Simulation summary

- bare rutile SnO2(110), ordered monolayer of the thiol C12H26S (R-SH → RS* + H*, R = dodecyl, H* on a surface anion), packing density 4.66 molecules/nm², 2 per supercell: rev-vdW-DF2 (remark: sensitive to the slab's thickness; the slab's gap closes, so charge may pass between its sides) number of gauche defects in the chains 0 per cell, average number of molecule–surface bonds 1 per molecule, mean d(S_mol–Sn_surf) 2.55 Å
- bare W(110), ordered monolayer of the phosphonic acid C12H27O3P (R-PO(OH)2 → RPO3* + H2, R = dodecyl), 4.72 molecules per nm², 1 per cell: rev-vdW-DF2 number of gauche defects in the chains 0 per cell, average number of molecule–surface bonds 3 per molecule, mean d(O_mol–W_surf) 2.05 Å
- bare Co(0001), ordered monolayer of the phosphonic acid C12H27O3P (R-PO(OH)2 → RPO3H* + ½ H2, R = dodecyl), 3.17 molecules per nm², 1 per cell: rev-vdW-DF2 number of gauche defects in the chains 0 per cell, average number of molecule–surface bonds 2 per molecule, mean d(O_mol–Co_surf) 2.00 Å
- dimerized Ge(100)-(2×1) with each dimer atom's dangling bond saturated by one H, ordered monolayer of the alkene C12H7F17 (Ge-H* + R-CH=CH2 → Ge-CH2CH2R*, R = 1H,1H,2H,2H-perfluorodecyl), packing density 3.13 molecules/nm², 2 per supercell: rev-vdW-DF2 number of gauche defects in the chains 0 per cell, average number of molecule–surface bonds 1 per molecule, mean d(C_mol–Ge_surf) 2.00 Å
- pristine (001) facet of monoclinic-phase WO3, ordered monolayer of the thiol C12H23F3S (R-SH → RS* + H*, R = 12,12,12-trifluorododecyl, H* on a surface anion), packing density 3.69 molecules/nm², 2 per supercell: rev-vdW-DF2 (remark: protons moved, so the layer isn't quite the equation's product) number of gauche defects in the chains 0 per cell, average number of molecule–surface bonds 1 per molecule, mean d(S_mol–W_surf) 2.85 Å
- bare α-Al2O3(0001) slab, ordered monolayer of the alcohol C12H26O (R-OH → RO* + H*, R = dodecyl, H* on a surface anion), packing density 2.56 molecules/nm², 1 per supercell: rev-vdW-DF2 number of gauche defects in the chains 0 per cell, average number of molecule–surface bonds 1 per molecule, O–Al adsorption bond length (O of the molecule, Al of the surface) 1.73 Å
- bare (101) surface of anatase TiO2, ordered monolayer of the thiol C11H22S (R-SH → RS* + H*, R = undec-10-enyl, H* on a surface anion), packing density 2.58 molecules/nm², 1 per supercell: rev-vdW-DF2 (remark: protons moved, so the layer isn't quite the equation's product) number of gauche defects in the chains 0 per cell, average number of molecule–surface bonds 1 per molecule, S–Ti adsorption bond length (S of the molecule, Ti of the surface) 2.73 Å
- bare AlN(10-10), ordered monolayer of the thiol C18H38S (R-SH → RS* + H*, R = octadecyl, H* on a surface anion), 2.59 molecules per nm², 2 per cell: rev-vdW-DF2 number of gauche defects in the chains 0 per cell, average number of molecule–surface bonds 2 per molecule, mean d(S_mol–Al_surf) 2.50 Å
- bare Ir(111) substrate, ordered monolayer of the thiol C8H18S (R-SH → RS* + ½ H2, R = octyl), packing density 3.93 molecules/nm², 1 per supercell: rev-vdW-DF2 number of gauche defects in the chains 0 per cell, average number of molecule–surface bonds 3 per molecule, mean d(S_mol–Ir_surf) 2.56 Å
- β-Si3N4(0001) (6.0 OH/nm², 6.0 NH/nm²), ordered monolayer of the silanetriol C8H20O3Si (O-H* + R-Si(OH)3 → O-Si(OH)2R* + H2O, R = octyl), packing density 4 molecules/nm², 2 per supercell: rev-vdW-DF2 (remark: the silanes aren't cross-linked) number of gauche defects in the chains 0 per cell, average number of molecule–surface bonds 1 per molecule, mean d(Si_mol–O_surf) 1.65 Å
- bare Au(111), ordered monolayer of the thiol C18H38S (R-SH → RS* + ½ H2, R = octadecyl), 4.58 molecules per nm², 1 per cell: rev-vdW-DF2 (remark: without the metal adatoms that real thiolates bind; without the herringbone reconstruction) number of gauche defects in the chains 0 per cell, average number of molecule–surface bonds 2 per molecule, mean d(S_mol–Au_surf) 2.49 Å
- α-quartz SiO2(0001) surface with a geminal silanol density of 9.7 nm⁻², ordered monolayer of the silanetriol C11H26O3Si (O-H* + R-Si(OH)3 → O-Si(OH)2R* + H2O, R = undecyl), packing density 4.87 molecules/nm², 1 per supercell: rev-vdW-DF2 (remark: the silanes aren't cross-linked; includes a rearrangement of the surface) number of gauche defects in the chains 0 per cell, average number of molecule–surface bonds 1 per molecule, Si–O adsorption bond length (Si of the molecule, O of the surface) 1.64 Å
- clean TiN(100), ordered monolayer of the thiol C18H38S (R-SH → RS* + ½ H2, R = octadecyl), packing density 4.48 molecules/nm², 2 per supercell: rev-vdW-DF2 number of gauche defects in the chains 0 per cell, average number of molecule–surface bonds 2 per molecule, mean d(S_mol–Ti_surf) 2.62 Å
- bare Cu2O(111), ordered monolayer of the amine C4H11N (R-NH2 → RNH2*, R = butyl), 4.84 molecules per nm², 3 per cell: rev-vdW-DF2 (remark: a non-stoichiometric surface may be more stable; not every molecule is bonded to the surface; includes a rearrangement of the surface) number of gauche defects in the chains 0 per cell, average number of molecule–surface bonds 0.67 per molecule, mean d(N_mol–Cu_surf) 1.94 Å
- bare Cu(111), ordered monolayer of the carboxylic acid C5H10O2 (R-COOH → RCOO* + ½ H2, R = butyl), 3.64 molecules per nm², 1 per cell: rev-vdW-DF2 number of gauche defects in the chains 0 per cell, average number of molecule–surface bonds 2 per molecule, mean d(O_mol–Cu_surf) 2.00 Å
- bare Ru(0001), ordered monolayer of the thiol C8H18S (R-SH → RS* + ½ H2, R = octyl), 4.54 molecules per nm², 2 per cell: rev-vdW-DF2 number of gauche defects in the chains 0 per cell, average number of molecule–surface bonds 3 per molecule, mean d(S_mol–Ru_surf) 2.54 Å